Calculated properties

3R-ZrCl$_{2}$ was studied in r2SCAN+rVV10//rev-vdW-DF2 (remark: not checked against measurements), where its formation free energy at 200 °C including harmonic vibrational contributions, with solid Zr and Cl$_{2}$ gas at 1 bar as reference states equals -1.736 eV/atom, its formation free energy at 300 °C including harmonic vibrational contributions, with solid Zr and Cl$_{2}$ gas at 1 bar as reference states equals -1.676 eV/atom and its formation free energy at 400 °C including harmonic vibrational contributions, with solid Zr and Cl$_{2}$ gas at 1 bar as reference states equals -1.616 eV/atom.

Within r2SCAN+rVV10//rev-vdW-DF2, Ta3Br7 (space group Cmce) (remark: not checked against measurements) is found to have a formation free energy at 200 °C including harmonic vibrational contributions, with solid Ta and Br$_{2}$ gas at 1 bar as reference states of -0.934 eV/atom, a formation free energy at 300 °C including harmonic vibrational contributions, with solid Ta and Br$_{2}$ gas at 1 bar as reference states of -0.875 eV/atom and a formation free energy at 400 °C including harmonic vibrational contributions, with solid Ta and Br$_{2}$ gas at 1 bar as reference states of -0.817 eV/atom.

Within RPBE//rev-vdW-DF2, Hf$_{5}$Si$_{4}$ (space group P4$_{1}$2$_{1}$2) (remark: not checked against measurements) is found to have a formation free energy at 200 °C including harmonic vibrational contributions of -0.759 eV/atom, a formation free energy at 300 °C including harmonic vibrational contributions of -0.756 eV/atom and a formation free energy at 400 °C including harmonic vibrational contributions of -0.753 eV/atom.

skutterudite RhP$_{3}$ was studied in rev-vdW-DF2 (remark: not checked against measurements), where its harmonic Gibbs free energy of formation at 200 °C from solid Rh and black phosphorus equals -0.569 eV/atom, its harmonic Gibbs free energy of formation at 300 °C from solid Rh and black phosphorus equals -0.562 eV/atom and its harmonic Gibbs free energy of formation at 400 °C from solid Rh and black phosphorus equals -0.556 eV/atom.

Within rev-vdW-DF2, Ti$_{2}$P (space group P$\bar{6}$2m) (remark: not checked against measurements) is found to have a harmonic Gibbs free energy of formation at 200 °C from solid Ti and black phosphorus of -1.080 eV/atom, a harmonic Gibbs free energy of formation at 300 °C from solid Ti and black phosphorus of -1.075 eV/atom and a harmonic Gibbs free energy of formation at 400 °C from solid Ti and black phosphorus of -1.070 eV/atom.

Within RPBE//rev-vdW-DF2, δ-Ni2Al3 (space group P-3m1) (remark: not checked against measurements) is found to have a formation free energy at 200 °C including harmonic vibrational contributions of -0.575 eV/atom, a formation free energy at 300 °C including harmonic vibrational contributions of -0.571 eV/atom and a formation free energy at 400 °C including harmonic vibrational contributions of -0.567 eV/atom.

Nb3B2 (space group P4/mbm) was studied in r2SCAN+rVV10//rev-vdW-DF2 (remark: not checked against measurements), where its formation free energy at 200 °C including harmonic vibrational contributions equals -0.707 eV/atom, its formation free energy at 300 °C including harmonic vibrational contributions equals -0.702 eV/atom and its formation free energy at 400 °C including harmonic vibrational contributions equals -0.697 eV/atom.

Within rev-vdW-DF2, γ-VH$_{2}$ (remark: not checked against measurements) is found to have a formation free energy at 200 °C including harmonic vibrational contributions, with solid V and H$_{2}$ gas at 1 bar as reference states of 0.047 eV/atom, a formation free energy at 300 °C including harmonic vibrational contributions, with solid V and H$_{2}$ gas at 1 bar as reference states of 0.097 eV/atom and a formation free energy at 400 °C including harmonic vibrational contributions, with solid V and H$_{2}$ gas at 1 bar as reference states of 0.148 eV/atom.

orthorhombic Ni$_{4}$B$_{3}$ was studied in RPBE//rev-vdW-DF2 (remark: not checked against measurements), where its formation free energy at 200 °C including harmonic vibrational contributions equals -0.285 eV/atom, its formation free energy at 300 °C including harmonic vibrational contributions equals -0.288 eV/atom and its formation free energy at 400 °C including harmonic vibrational contributions equals -0.290 eV/atom.

hexagonal VSi$_{2}$ was studied in rev-vdW-DF2 (remark: not checked against measurements), where its formation free energy at 200 °C including harmonic vibrational contributions equals -0.419 eV/atom, its formation free energy at 300 °C including harmonic vibrational contributions equals -0.414 eV/atom and its formation free energy at 400 °C including harmonic vibrational contributions equals -0.410 eV/atom.

Within rev-vdW-DF2, Magnéli phase V$_{4}$O$_{7}$ (remark: not checked against measurements; open d shells are described poorly without a U) is found to have a formation free energy at 200 °C including harmonic vibrational contributions, with solid V and O$_{2}$ gas at 1 bar as reference states of -2.201 eV/atom, a formation free energy at 300 °C including harmonic vibrational contributions, with solid V and O$_{2}$ gas at 1 bar as reference states of -2.141 eV/atom and a formation free energy at 400 °C including harmonic vibrational contributions, with solid V and O$_{2}$ gas at 1 bar as reference states of -2.081 eV/atom.

A15 V$_{3}$Si (space group Pm$\bar{3}$n) was studied in RPBE//rev-vdW-DF2 (remark: not checked against measurements), where its formation free energy at 200 °C including harmonic vibrational contributions equals -0.442 eV/atom, its formation free energy at 300 °C including harmonic vibrational contributions equals -0.440 eV/atom and its formation free energy at 400 °C including harmonic vibrational contributions equals -0.438 eV/atom.

Within rev-vdW-DF2, ScBr3 (space group R-3) (remark: not checked against measurements; has imaginary modes) is found to have a formation free energy at 200 °C including harmonic vibrational contributions, with solid Sc and Br$_{2}$ gas at 1 bar as reference states of -1.697 eV/atom, a formation free energy at 300 °C including harmonic vibrational contributions, with solid Sc and Br$_{2}$ gas at 1 bar as reference states of -1.639 eV/atom and a formation free energy at 400 °C including harmonic vibrational contributions, with solid Sc and Br$_{2}$ gas at 1 bar as reference states of -1.581 eV/atom.

VZn3 (space group Pm-3m) was studied in RPBE//rev-vdW-DF2 (remark: not checked against measurements), where its formation free energy at 200 °C including harmonic vibrational contributions equals 0.008 eV/atom, its formation free energy at 300 °C including harmonic vibrational contributions equals 0.017 eV/atom and its formation free energy at 400 °C including harmonic vibrational contributions equals 0.026 eV/atom.

Mo8O23 (space group P2/c) was studied in rev-vdW-DF2 (remark: not checked against measurements; its phonons are doubtful), where its formation free energy at 200 °C including harmonic vibrational contributions, with solid Mo and O$_{2}$ gas at 1 bar as reference states equals -1.734 eV/atom, its formation free energy at 300 °C including harmonic vibrational contributions, with solid Mo and O$_{2}$ gas at 1 bar as reference states equals -1.669 eV/atom and its formation free energy at 400 °C including harmonic vibrational contributions, with solid Mo and O$_{2}$ gas at 1 bar as reference states equals -1.604 eV/atom.

VAl$_{10}$ (space group Fd$\bar{3}$m) was studied in rev-vdW-DF2 (remark: not checked against measurements), where its formation free energy at 200 °C including harmonic vibrational contributions equals -0.086 eV/atom, its formation free energy at 300 °C including harmonic vibrational contributions equals -0.083 eV/atom and its formation free energy at 400 °C including harmonic vibrational contributions equals -0.080 eV/atom.